Simulation summary

| Crystal | Space group | Theory | Energy of formation [eV/atom] |
|---|---|---|---|
| Rh5Pd4 | I4/mmm | MACE-MPA-0 (machine-learned potential) | 0.08 |
| Mg5Zr4 | I4/mmm | MACE-MPA-0 (machine-learned potential) | 0.01 |